First-principles data

Task: estimate the DFT-LDA result for Re2SSe2Te [P3m1].
Answer: volume 19.4 Å³/atom